Computed values

Task: estimate the PBE result for a (11-20) slab of Al2CS in #156 (film 5.2 angstroms in thickness).
Answer: electron affinity 3.7 eV

Q: What does r²SCAN give for an atomically thin sheet of tetradymite (Bi2Te2S) (number of layers: 1)?
A: The electron affinity is 4.4 eV.

Task: estimate the HSE06@PBE result for a (10-10) slab of BaCP2 in #166 (film 4.5 angstroms in thickness).
Answer: calculated smallest direct gap 1.956 eV

Q: What does r²SCAN give for a V_Si^0 center (next to 3 Nb, 5 Si and 2 W) in WNbSi4 in #65 (36 atoms/cell)?
A: The density of states within about 0.4 eV of the Fermi level is 0.325 states/eV per atom.

Q: What does PBEsol give for a Li_In^0 center in InLi in #221 (32 atoms/cell)?
A: The density of states within about 0.4 eV of the Fermi level is 0.317 states/eV per atom.

Task: estimate the HSE06@PBE result for a sheet of ZnSnBr6 in R3 (3 layers) (remark: doubtful).
Answer: ionization energy 7.9 eV

Task: estimate the PBEsol result for a (010) slab of indium(I) bromide in #63 (film 18.1 angstroms in thickness).
Answer: electron affinity 3.4 eV

Task: estimate the LDA result for a (010) slab of sinoite (disilicon dinitride oxide) (film 8.3 angstroms in thickness).
Answer: electron affinity 3.9 eV

Task: estimate the LDA result for the (101) surface of CsMn2P2 in I4/mmm (3.7 Å film).
Answer: net moment 1.3 μB/atom

Q: What does MACE-MPA-0 (machine-learned potential) give for Sr2CaPbO in P4/mmm?
A: The energy of formation is -1.5 eV/atom.

Task: estimate the PBE result for an atomically thin sheet of VTaO5 in #11 (2 layers thick).
Answer: ionization energy 8.7 eV

Q: What does PBEsol give for Be2Zn3SeSTe3 in Pm (remark: doubtful: it includes the strain energy of another functional's geometry)?
A: The energy of mixing from Be2Zn3Se2Te3 and Be2Zn3S2Te3 in the Cm structure is 0.536 meV/atom.

Task: estimate the PBE result for a vanadium-on-Cd substitution in ordered Mg0.5Cd0.5Te in #160 (+0.75% biaxial strain in the (0001) plane (cubic {111}), 25% V substitution).
Answer: net spin moment of the cell 3 μB and largest spin moment on one atom 2.406 μB

Q: What does PW91 give for NiPdIr2Si2Ge2 in #6 (remark: doubtful: it includes the strain energy of another functional's geometry)?
A: The energy of formation is -0.4 eV/atom.

Task: estimate the PBE+D4 result for a (110) slab of GaB2As3 in #36 (film 5.4 angstroms in thickness).
Answer: electron affinity 4.3 eV

Q: What does r²SCAN give for a Pt_Pd center in palladium in #225 (1 out of 27) (remark: doubtful: it includes the strain energy of another functional's geometry)?
A: The substitution energy is -0.1 eV.

Q: What does SCAN give for ordered MoS0.5Te1.5 in #156?
A: The calculated widest gap near the Fermi level is 0.347 eV and the calculated gap between filled and empty levels is 0.347 eV.

Task: estimate the r²SCAN result for a V_Ru^0 center in PdRuSi4 in #166 (24-atom cell, chemical potentials of the pure elements).
Answer: defect formation energy 1.8 eV

Q: What does PBEsol give for an In_Si center in SiGe2C in #115 (1 out of 8)?
A: The substitution energy is 1.5 eV.

Q: What does r²SCAN give for a V_Ga^0 center (4-fold site) in inverse spinel magnesium gallate in #74 (28-atom cell, chemical potentials of the pure elements)?
A: The defect formation energy is 10.3 eV.

Task: estimate the r²SCAN result for a (110) slab of rock-salt lithium chloride (film 8.9 angstroms in thickness).
Answer: mean distance to the nearest neighbour 2.445 Å, distance between the film's outermost nuclei 7.258 Å and shortest distance between two atoms 2.372 Å

Q: What does r²SCAN give for a V_O^0 center (site 5 of 5) in Hg3Pd7Ba2O14 in #12 (26 atoms/cell)?
A: The density of states within about 0.4 eV of the Fermi level is 0.223 states/eV per atom.

Task: estimate the PBE result for a (010) slab of ZnCdMgO3 in #8 (film 10.0 angstroms in thickness).
Answer: ionization energy 5.6 eV

Task: estimate the PBE result for a (010) slab of Co2FeMn in #44 (film 8.0 angstroms in thickness).
Answer: work function 4.5 eV